Calculations on electrons in Tb2SnS5 (Pbam) with HSE06 hybrid DFT yield a S (600 K, doping 1e+18 cm⁻³) of -430 μV K⁻¹, a S (600 K, doping 1e+19 cm⁻³) of -240 μV K⁻¹ and a S (600 K, doping 1e+20 cm⁻³) of -105 μV K⁻¹.

Calculations on p-type conduction in MoSrBa2O6 (C2/m) with HSE06 + SOC yield a S (600 K, doping 1e+18 cm⁻³) of 785 μV K⁻¹, a S (600 K, doping 1e+19 cm⁻³) of 587 μV K⁻¹, a S (600 K, doping 1e+20 cm⁻³) of 390 μV K⁻¹ and a S (600 K, doping 1e+21 cm⁻³) of 203 μV K⁻¹.

With HSE06 + SOC, we obtain for p-type conduction in MgBaO2 (P3121) (remark: The holes are so heavy that they may hop rather than move in bands, which the calculation assumes) a S (600 K, doping 1e+18 cm⁻³) of 832 μV K⁻¹, a S (600 K, doping 1e+19 cm⁻³) of 633 μV K⁻¹, a S (600 K, doping 1e+20 cm⁻³) of 435 μV K⁻¹ and a S (600 K, doping 1e+21 cm⁻³) of 237 μV K⁻¹.

With HSE06 + SOC, we obtain for holes in KNaThF6 (P-3) (remark: The holes are so heavy that they may hop rather than move in bands, which the calculation assumes) a S (600 K, doping 1e+18 cm⁻³) of 851 μV K⁻¹, a S (600 K, doping 1e+19 cm⁻³) of 653 μV K⁻¹, a S (600 K, doping 1e+20 cm⁻³) of 454 μV K⁻¹ and a S (600 K, doping 1e+21 cm⁻³) of 254 μV K⁻¹.